We ran DFT (r2SCAN) on monoclinic ordered TiSi0.5Ge0.5 (No. 12) and found that its V/N is 15.3 Å3/atom.